Calculated properties

W2MoAl (P42/mmc) by r2SCAN+SOC -> density of states within about 0.4 eV of the Fermi level 0.396 states/eV per atom
Zn<sub>2</sub>Hg<sub>2</sub>SSe<sub>3</sub> (No. 8) by HISS -> volume 24.8 Å³/atom
Ca2AlNbO6 (P21/c), (010) surface, 10.8 Å film by vdW-DF3-opt2 -> electron affinity 3.18 eV
Ta<sub>2</sub>Au (No. 69) by r2SCAN+SOC -> density of states within about 0.4 eV of the Fermi level 0.621 states/eV per atom